According to r2SCAN+U, FeGeIrO6 [P-31c] has a B0 of 201 GPa.
According to r2SCAN, RuSrF6 [P-1] has a B0 of 51 GPa.
According to r2SCAN, Ba2BiO4 [P1] has a B0 of 90 GPa.
According to r2SCAN, YbPt2 [Fd-3m] has a B0 of 163 GPa.
According to r2SCAN, PdCrP [P-62m] has a B0 of 151 GPa.
At the r2SCAN level, NiCrGe [P-62m] shows a B0 of 142 GPa.
At the r2SCAN level, Ni4CoSc5 [P4/mmm] shows a B0 of 112 GPa.
At the r2SCAN level, protoenstatite (magnesium metasilicate) shows a B0 of 116 GPa. In experiments on it, the bulk modulus is 112 GPa (protoenstatite, 298 K, adiabatic).
At the r2SCAN+U level, V6O7F5 [P1] shows a B0 of 171 GPa.
According to r2SCAN, Ga2Sr5As [I4/mcm] has a B0 of 30 GPa.
At the r2SCAN level, CrLaOS2 [Pnma] shows a B0 of 98 GPa.
At the r2SCAN+rVV10 level, PtMn2Te6 [P-31m] shows a B0 of 38 GPa.
At the r2SCAN+rVV10 level, SnGe4Te4Se [R3m] shows a B0 of 38 GPa.
At the r2SCAN level, CdPd5Se [P4/mmm] shows a B0 of 145 GPa.
At the r2SCAN+rVV10 level, C12H12Ag2N8Zn [P-421c] shows a B0 of 22 GPa.
At the r2SCAN level, Ga3NiY2 [Pmm2] shows a B0 of 87 GPa.